Simulation summary

- Co2Ni (Cmcm): r²SCAN volume 10.6 Å³/atom
- lutetium nickelate perovskite (P2$_1$/c): r2SCAN+U shifted to the HSE06 gap calculated onset above band gap 0.16 eV, onset of direct absorption at 10 per μm 1.55 eV, direct absorption at 589 nm 49 per μm, efficiency of an ideal solar cell 0.5 μm thick by direct absorption 28.1 %
- monoclinic Mg$_8$Pd$_2$Sn (C2/m): r²SCAN plasma frequency 4.58 eV, rms Fermi velocity 7.47 ×10⁵ m/s, resistivity times mean free path 18.8 ×10⁻¹⁶ Ω m², lowest plasma frequency 4.08 eV, highest plasma frequency 5.14 eV, resistivity times mean free path along best axis 15.8 ×10⁻¹⁶ Ω m²
- Fr4AgBr3 (Cmmm): HSE06 calculated band gap 2.33 eV
- Ni3Pt2B2 (C2/m): r²SCAN states at Fermi level with spin-orbit coupling 0.44 per eV per atom, cohesive energy with spin-orbit coupling 5.42 eV/atom
- cubic YCoGa$_3$ (Pm-3m): r²SCAN shear modulus 60.4 GPa, Young's modulus 150 GPa, Poisson ratio 0.24, density 7.13 g/cm³, hydrostatic bulk modulus 96.6 GPa, universal anisotropy index 0.02
- trigonal Ca$_2$TeBr$_2$ (P-3m1): r2SCAN+rVV10 electron density of states mass 1.4 m_e, effective density of conduction states at 300 K 4.2e+19 per cm³, distance to the next conduction band 1.33 eV, hole mass 1.1 m_e, hole density of states mass 2.8 m_e, effective density of valence states at 300 K 1.2e+20 per cm³
- trigonal Mn$_2$C (P-31m): r²SCAN net moment 1.76 μB/atom